Calculated properties

ordered CdS₀.₃₇₅Se₀.₆₂₅ (P3m1), neutral missing Se atom (VSe) (site 1 of 5), 48-atom simulation cell, with respect to the elemental phases
functional: AM05
remark: doubtful: it includes the strain energy of another functional's geometry
E_f: 2.97 eV

Sr8BiSb5 (I-4), neutral O interstitial, 28-atom cell, from the pure elements
functional: r2SCAN
remark: doubtful: a reported test of magnetic order or of stability may not show what is said of it
E_f: -2.88 eV

Ba₄NiO₆ (R3̄c), neutral Ni self-interstitial (Niᵢ), 44-atom simulation cell, with respect to the elemental phases
functional: HSE06
E_f: -0.48 eV

In₄Ga₃AlP₈ (Cm), neutral missing P atom (VP) (next to 1 Al and 3 In), 32-atom simulation cell, with respect to the elemental phases
functional: r2SCAN
remark: doubtful
E_f: 2.88 eV

Ti₅Al₁₁ (P4mm), neutral missing Al atom (VAl) (site 5 of 7), 32-atom supercell, Ti-rich conditions
functional: r2SCAN
E_f: 1.98 eV

Ba₉In₄N (P1̄), neutral Ba on the In site (BaIn), 28-atom simulation cell, with respect to the elemental phases
functional: PBEsol
E_f: 1.07 eV

Zr₂Nb₅C₃ (R3̄m), neutral missing Nb atom (VNb) (site 2 of 3), 40-atom simulation cell, with respect to the elemental phases
functional: SG4
remark: doubtful: it includes the strain energy of another functional's geometry
E_f: 3.65 eV

Ni₂CuAl₃ (P2₁/m), neutral Cu on the Ni site (CuNi) (site 2 of 2), 24-atom simulation cell, with respect to the elemental phases
functional: PBEsol
E_f: 0.95 eV

Y2AgGe2 (P4/mbm), neutral N interstitial, 30-atom cell, from the pure elements
functional: PBEsol
E_f: -1.19 eV

V7Al (Cmmm), neutral V vacancy (next to 2 Al and 6 V), 32-atom cell, Al-rich
functional: LDA
remark: doubtful: it includes the strain energy of another functional's geometry
E_f: 2.89 eV

ScAuIn5 (P4/mmm), neutral In vacancy (12-fold site), 28-atom cell, from the pure elements
functional: MACE-MPA-0 (machine-learned potential)
remark: doubtful: it relaxed to a cell whose proportions differ from the given one's by over 8%
E_f: 0.56 eV

Si2CGe (Cmm2), neutral Ge vacancy (site 2 of 2), 32-atom cell, from the pure elements
functional: LDA
remark: doubtful: it includes the strain energy of another functional's geometry
E_f: 1.34 eV

Ti2V2C3N (R-3m), neutral V-on-Ti antisite, 32-atom cell, from the pure elements
functional: HSE06
remark: doubtful: it includes the strain energy of another functional's geometry
E_f: 1.48 eV

TaNbV₂O₁₀ (P1), neutral missing O atom (Va_O) (site 7 of 10), 28-atom simulation cell, with respect to the elemental phases
functional: HSE06
E_f: 0.61 eV

HfZr₂NbTe₈ (P1̄), neutral missing Te atom (VTe) (site 2 of 4), 24-atom simulation cell, with respect to the elemental phases
functional: optB88-vdW
E_f: 2.80 eV

Fe₂Pt₂PdNi₃ (P4mm), neutral Ni on the Fe site (NiFe) (next to 4 Ni, 4 Pd and 4 Pt), 32-atom simulation cell, with respect to the elemental phases
functional: GAM
remark: doubtful: it includes the strain energy of another functional's geometry
E_f: 0.43 eV

CdHg₄SSe₄ (Imm2), neutral missing Se atom (VSe) (site 3 of 4), 30-atom simulation cell, with respect to the elemental phases
functional: PBEsol
E_f: 1.95 eV

NiCN₂ (Cmcm), neutral C on the N site (CN), 32-atom simulation cell, with respect to the elemental phases
functional: BEEF-vdW
remark: doubtful: it includes the strain energy of another functional's geometry
E_f: 1.52 eV

GaSI (Pmn2₁), neutral missing I atom (VI), 36-atom simulation cell, with respect to the elemental phases
functional: LDA
remark: doubtful: it includes the strain energy of another functional's geometry
E_f: 2.18 eV

Ba3Ti2MnO9 (P-3m1), neutral O vacancy (next to 1 Mn and 1 Ti), 30-atom cell, from the pure elements
functional: r2SCAN
E_f: 3.12 eV

La₃Pt₇Ag₂ (C2/m), neutral missing La atom (VLa) (16-fold site), 36-atom simulation cell, with respect to the elemental phases
functional: PET-MAD-S 1.6 (machine-learned potential)
E_f: 2.21 eV

TaW₇ (P4̄m2), neutral missing W atom (VW) (site 3 of 3), 32-atom supercell, W-rich conditions
functional: PBEsol
E_f: 4.19 eV

Co₃CuAl₄ (P4/mmm), neutral missing Co atom (VCo) (site 2 of 2), 32-atom simulation cell, with respect to the elemental phases
functional: MS-B86bl
remark: doubtful: it includes the strain energy of another functional's geometry
E_f: 1.50 eV

Sc₂Ge₂Te₅ (R3m), neutral missing Ge atom (VGe) (site 2 of 2), 36-atom simulation cell, with respect to the elemental phases
functional: r²SCAN+SOC
remark: doubtful: it includes the strain energy of another functional's geometry
E_f: 0.17 eV

In2AlAs2Sb (P1), neutral In vacancy (site 2 of 4), 24-atom cell, from the pure elements
functional: SCAN
remark: doubtful: it includes the strain energy of another functional's geometry
E_f: 2.61 eV

CaFeNiSi2 (I-4m2), neutral Si vacancy, 45-atom cell, from the pure elements
functional: r2SCAN
E_f: 2.39 eV

Pb3SnSeTe3 (Pmm2), neutral Te interstitial, 32-atom cell, from the pure elements
functional: HSE06
remark: doubtful: it includes the strain energy of another functional's geometry
E_f: 1.32 eV

TaNbSi₂P₂ (P4mm), neutral missing Si atom (VSi), 24-atom simulation cell, with respect to the elemental phases
functional: PET-MAD-S 1.6 (machine-learned potential)
E_f: 1.46 eV

AuAgCuIn (P3m1), neutral Cu on the Ag site (CuAg), 36-atom simulation cell, with respect to the elemental phases
functional: PBEsol
E_f: 0.33 eV

Rh₅Ge₇ (I4mm), neutral Ge on the Rh site (GeRh) (5-fold site), 36-atom supercell, Ge-rich conditions
functional: HSE06
remark: doubtful: it includes the strain energy of another functional's geometry
E_f: 2.04 eV

GaAl₇As₄Sb₄ (R3), neutral missing Al atom (VAl) (site 2 of 3), 32-atom simulation cell, with respect to the elemental phases
functional: SevenNet-0 (machine-learned potential)
E_f: 1.00 eV

Mg₁₄InBi (P6̄m2), neutral missing Mg atom (VMg) (next to 12 Mg), 48-atom simulation cell, with respect to the elemental phases
functional: HSE06
remark: doubtful: it includes the strain energy of another functional's geometry
E_f: 0.75 eV